First-principles data

Crystal	Case	Method	Remark	Result
organosilicate glass (SiCOH) with 25% of the bridging O atoms replaced by CH2 (Si32C16O48H32 supercell)	reaction Si-C + H2S → Si-SH + H-C of one molecule with one Si-C bond, in the TS for one 1.85 Å bond picked for low TS energy, with 2 O and 2 C on the attacked Si and 2 H and 2 Si on the leaving C, whose other bonds make 106°, 111° and 114° with the reacting bond	r2SCAN+rVV10	the glass is a bond-switching model	ν_imag (rest of the glass frozen) 326 1/cm; distance between the attacked Si and the leaving C 2.21 Å; distance from the molecule-derived S to the attacked Si site 2.64 Å; separation of the migrating hydrogen from the molecule-derived sulfur 1.92 Å; C(leaving)–H(transferred) distance 1.22 Å
a-Si:H with 10 at.% H (H12Si108 model)	reaction Si-H + NH3 → Si-NH2 + H2 of one molecule with one Si-H bond, at one 1.51 Å bond picked for a low product, with the attacked Si bonded to 1 H and 3 Si, and the leaving H to 1 Si, at the transition state	r2SCAN+rVV10	a learned potential made the glass; the highest of 2 saddles	ν_imag (rest of the glass frozen) 1244 1/cm; distance between the attacked Si and the leaving H 2.98 Å; distance from the molecule-derived N to the attacked Si site 1.82 Å; separation of the migrating hydrogen from the molecule-derived nitrogen 1.27 Å; d(H_leaving–H_transferred) 1.10 Å
porous organosilicate glass (SiCOH) with a CH3:Si ratio of 2:3 (Si27C18O45H54 model)	reaction Si-CH3 + CH3OH → Si-OCH3 + CH4 of one molecule with one Si-CH3 bond, in the TS for one 1.84 Å bond picked for low TS energy, with 3 O and 1 C on the attacked Si and 3 H and 1 Si on the leaving C, whose other bonds make 111°, 111° and 112° with the reacting bond	r2SCAN+rVV10	the glass is a bond-switching model	ν_imag (rest of the glass frozen) 1036 1/cm; distance between the attacked Si and the leaving C 2.20 Å; distance from the molecule-derived O to the attacked Si site 1.79 Å; separation of the migrating hydrogen from the molecule-derived oxygen 1.10 Å; C(leaving)–H(transferred) distance 1.50 Å
HfAl2O5 in the amorphous state	reaction Al-O + H2 → Al-H + H-O of one molecule with one Al-O bond, at one 1.73 Å bond picked for a low product, with the attacked Al bonded to 4 O, and the leaving O to 3 Al at angles of 116° and 125° to the bond, at the transition state	r2SCAN+rVV10	a learned potential made the glass; the attacked bond doesn't fully break	ν_imag (rest of the glass frozen) 1016 1/cm; distance between the attacked Al and the leaving O 1.82 Å; separation between the Al under attack and the incoming molecule's attacking H 1.82 Å; distance of the transferred hydrogen from the incoming molecule's attacking hydrogen 1.12 Å; O(leaving)–H(transferred) distance 1.16 Å
hydrogenated amorphous silicon carbide (SiC:H) with 42% H (modelled as Si40C44H60)	reaction Si-Si + H2S → Si-SH + H-Si of one molecule with one Si-Si bond, at one 2.4 Å bond picked for a low transition state, with the attacked Si bonded to 3 C and 1 Si, and the leaving Si to 3 C and 1 Si at angles of 96°, 101° and 118° to the bond, at the transition state	r2SCAN+rVV10	the glass is a bond-switching model; other bonds change too	ν_imag (rest of the glass frozen) 863 1/cm; distance d between the Si at the site of attack and the leaving Si 2.71 Å; distance from the molecule-derived S to the attacked Si site 2.98 Å; separation of the migrating hydrogen from the molecule-derived sulfur 1.96 Å; Si(leaving)–H(transferred) distance 1.94 Å
borophosphosilicate glass with three B and two P to 14 Si (modelled as Si28B6P4O75)	reaction P=O + H2 → P(H)-OH of one molecule with one P=O bond, at one 1.45 Å bond picked as typical, with the attacked P bonded to O at 1.45, O at 1.56, O at 1.56 and O at 1.58 Å, and the double bond's O to 1 P, at the transition state	r2SCAN+rVV10	the glass is a bond-switching model	ν_imag (rest of the glass frozen) 1159 1/cm; P–O separation, attacked P to the O of the double bond 1.54 Å; separation between the P under attack and the incoming molecule's attacking H 2.00 Å; distance of the transferred hydrogen from the incoming molecule's attacking hydrogen 1.20 Å; O–H separation, O of the double bond to the transferred H 1.11 Å
amorphous Si44O66 cell representing SiOₓ at x = 1.5	reaction Si-Si + HCl → Si-Cl + H-Si of one molecule with one Si-Si bond, transition state, at a typical 2.31 Å Si–Si bond, attacked Si bonded to 1 O and 3 Si, leaving Si to 3 O and 1 Si at 105°, 111° and 116° to the bond	r2SCAN+rVV10	the glass is a bond-switching model; other bonds change too	ν_imag (rest of the glass frozen) 722 1/cm; distance d between the Si at the site of attack and the leaving Si 2.54 Å; distance from the molecule-derived Cl to the attacked Si site 2.75 Å; separation of the migrating hydrogen from the molecule-derived chlorine 1.84 Å; Si(leaving)–H(transferred) distance 1.83 Å
amorphous SiCN:H dielectric whose H atomic fraction is 21% (represented by Si46N32C26H28)	reaction Si-N + H2 → Si-H + H-N of one molecule with one Si-N bond, for one 1.79 Å Si–N linkage taken as typical, its attacked Si having 4 bonds to N and its outgoing N bridging 3 Si at 115° and 124° to the linkage, computed at the transition state	r2SCAN+rVV10	the glass is a bond-switching model	ν_imag (rest of the glass frozen) 1128 1/cm; distance between the attacked Si and the leaving N 2.10 Å; separation between the Si under attack and the incoming molecule's attacking H 1.71 Å; distance of the transferred hydrogen from the incoming molecule's attacking hydrogen 0.99 Å; N(leaving)–H(transferred) distance 1.28 Å